DFT results

PET-OMAD-S (machine-learned potential) gives rhombohedral AlGa$_{2}$In$_{2}$As$_{5}$ (R3m) a bulk modulus B$_{0}$ of 59 GPa.

PBE predicts that rhombohedral AlTiC$_{2}$ (R$\bar{3}$m) has a bulk modulus B$_{0}$ of 215 GPa.

rev-vdW-DF2 predicts that Ge2SSe (Pmn21) has a bulk modulus B$_{0}$ of 29 GPa.

PBEsol predicts that A15 PtMo$_{3}$ (Pm$\bar{3}$n) has a bulk modulus B$_{0}$ of 292 GPa.

LDA predicts that trigonal Ga$_{2}$AsBi (P3m1) has a bulk modulus B$_{0}$ of 54 GPa.

SevenNet-l3i5 (machine-learned potential) gives cubic ZnMgK$_{2}$F$_{6}$ (Fm$\bar{3}$m) a bulk modulus B$_{0}$ of 70 GPa.

MACE-MPA-0 (machine-learned potential) gives PbAs2O6 (P-31m) a bulk modulus B$_{0}$ of 104 GPa.

PET-MAD-S 1.6+D3(BJ) (machine-learned potential) predicts that monoclinic PtPdRb$_{4}$C$_{4}$ (C2/m) has a bulk modulus B$_{0}$ of 40 GPa.

MACE-MPA-0 (machine-learned potential) gives monoclinic Sn$_{2}$Ni$_{3}$Ag$_{2}$ (C2/m) a bulk modulus B$_{0}$ of 73 GPa.

PBE gives trigonal GaIn$_{5}$P$_{6}$ (P3m1) a bulk modulus B$_{0}$ of 61 GPa.

PET-OMat-S (machine-learned potential) gives monoclinic W$_{2}$TaSi$_{6}$ (C2/m) a bulk modulus B$_{0}$ of 202 GPa.

LDA predicts that cubic ordered Sc$_{0.75}$Al$_{0.25}$N (Pm$\bar{3}$m) has a bulk modulus B$_{0}$ of 229 GPa.

PBE gives cubic ordered Al$_{0.25}$Ga$_{0.75}$P (P$\bar{4}$3m) a bulk modulus B$_{0}$ of 79 GPa.

MACE-MPA-0+D3(BJ) (machine-learned potential) gives Hf2GeSiO8 (I-4) a bulk modulus B$_{0}$ of 234 GPa.

PBE+D3(BJ) gives monoclinic SnHfCl$_{8}$ (P2) a bulk modulus B$_{0}$ of 11 GPa.

MACE-MPA-0 (machine-learned potential) predicts that rhombohedral scandium orthoaluminate (ScAlO$_{3}$) (R3c) has a bulk modulus B$_{0}$ of 180 GPa. Experimentally, ScAlO3 (orthorhombic perovskite, Pnma) has a bulk modulus of 218 GPa (298 K).

MACE-MPA-0 (machine-learned potential) predicts that orthorhombic zinc metatitanate (ZnTiO$_{3}$) (Pna2$_{1}$) has a bulk modulus B$_{0}$ of 139 GPa.

PET-MAD-S 1.6 (machine-learned potential) predicts that orthorhombic PtSnS$_{2}$Se$_{2}$ (Imm2) has a bulk modulus B$_{0}$ of 44 GPa.

PBEsol predicts that monoclinic NaK$_{2}$N$_{9}$ (C2/m) has a bulk modulus B$_{0}$ of 20 GPa.

PBE predicts that rhombohedral ZnMgSi$_{2}$O$_{6}$ (R3) has a bulk modulus B$_{0}$ of 184 GPa.

MACE-MPA-0 (machine-learned potential) predicts that orthorhombic ZnMgSiO$_{4}$ (Imma) has a bulk modulus B$_{0}$ of 168 GPa.

PET-OMat-S (machine-learned potential) predicts that B2 AlCo (Pm-3m) has a bulk modulus B$_{0}$ of 176 GPa. In experiments on it, the bulk modulus is 162 GPa (CsCl type).

GFN1-xTB (tight binding) gives orthorhombic AlGa$_{4}$P$_{3}$As$_{2}$ (Imm2) a bulk modulus B$_{0}$ of 65 GPa.

PET-OMat-S (machine-learned potential) predicts that Ag3CuAu2In2 (Pmm2) has a bulk modulus B$_{0}$ of 69 GPa.